Computed values

Q: What does HSE06+SOC give for electrons in CaAu2SnS4 [I222]?
A: The highest power factor over relaxation time (300 K) is 3.1 ×10¹⁰ W/(m K² s), the highest power factor over relaxation time (600 K) is 7.7 ×10¹⁰ W/(m K² s) and the highest power factor over relaxation time (900 K) is 12 ×10¹⁰ W/(m K² s).

Q: What does r²SCAN+rVV10 give for BiCO₃ [R-3m]?
A: The rms displacement at 298 K (Bi, c) is 0.115 Å, the rms displacement at 298 K (Bi, perpendicular to c) is 0.100 Å, the rms displacement at 298 K (C, c) is 0.128 Å, the rms displacement at 298 K (C, perpendicular to c) is 0.087 Å, the rms displacement at 298 K (O, c) is 0.164 Å and the rms displacement at 298 K (O, perpendicular to c) is 0.099 Å.